DFT results

rSCAN predicts that cubic Zn3BeS4 (P-43m, cubic) (remark: doubtful: it includes the strain energy of another functional's geometry) has an enthalpy of mixing ΔH_mix from the F-43m end members ZnS and BeS of 20.89 meV per atom.